We ran r2SCAN on CsCuH2 in No. 71 and found that its mass per unit volume is 4.26 g cm⁻³ and its cohesive energy is 2.52 eV/atom. When Sr(OH)F·H2O in Cm is calculated with r2SCAN+rVV10, the mass per unit volume is 3.00 g cm⁻³, the formation energy with respect to competing phases is 59 meV per atom and the cohesive energy is 4.27 eV/atom. We ran r2SCAN+rVV10 on ottemannite Sn2S3 in Pnma and found that its mass per unit volume is 4.67 g cm⁻³, its formation energy with respect to competing phases is -1 meV per atom and its cohesive energy is 3.75 eV/atom. In the lab, it shows a density of 4.806 g/cm³ (ottemannite, calculated from X-ray cell). We ran r2SCAN on UTc3C in Pm-3m and found that its mass per unit volume is 12.63 g cm⁻³, its formation energy with respect to competing phases is -49 meV per atom, its cohesive energy is 6.59 eV/atom and its total DOS at the Fermi energy is 0.51 per eV per atom. We ran r2SCAN+U on KCoO2 in No. 122 and found that its mass per unit volume is 3.45 g cm⁻³ and its formation energy with respect to competing phases is 45 meV per atom. When KCoO2 (tetragonal, P4/nmm) is measured, the density is 3.65 g/cm³ (powder, directly measured, not X-ray density). When NaReO4 in No. 63 is calculated with r2SCAN, the mass per unit volume is 4.62 g cm⁻³, the formation energy with respect to competing phases is 31 meV per atom and the cohesive energy is 5.28 eV/atom. As measured, NaReO4 (I41/a) has a density of 5.39 g/cm³ (298 K). When WIBr2 in Cmcm is calculated with r2SCAN+U+rVV10, the mass per unit volume is 6.02 g cm⁻³ and the formation energy with respect to competing phases is 12 meV per atom. We ran r2SCAN on CaLaCo2O6 in No. 4 and found that its mass per unit volume is 6.13 g cm⁻³, its cohesive energy is 5.51 eV/atom and its total DOS at the Fermi energy is 0.36 per eV per atom.